Simulation summary

Ni3PtGa4 (space group R3) by r2SCAN → cell volume per atom 13 Å³/atom